PBEsol run on Rb₆BiAs (No. 123) finished: volume = 40.5 Å3/atom
PBEsol run on rock-salt cesium iodide, +3% (001) biaxial strain, out-of-plane dimension fixed finished: lowest ω_opt(Γ) (< 0 if imaginary) = 47.00 cm^-1
HSE03 run on 2H-copper indium oxide (No. 194) finished: calculated direct band gap = 2.152 eV
PBE run on CrFeB (Fmmm), on the lattice of MoFeB finished: DOS within ~0.4 eV of EF = 0.957 states/eV per atom, highest spin magnetic moment among all atomic sites = 2.156 μB
PBE run on YScIn₂N₄ (No. 25), under uniaxial strain of +1.6% in the [100] direction, other dimensions fixed finished: electron effective mass = 0.18 m₀
PBEsol run on TaPtAl₂ (No. 139) finished: DOS within ~0.2 eV of EF = 0.590 states/eV per atom, average electron speed at the Fermi level = 3.445 10⁵ m/s
PBE run on Sc₂ZrAs₂Se₂ (No. 47), -2% biaxial strain parallel to (001) finished: DOS within ~0.2 eV of EF = 0.370 states/eV per atom
PBE+D3(BJ) run on Pb3C2Ge (P3m1) finished: DOS within ~0.2 eV of EF = 0.234 states/eV per atom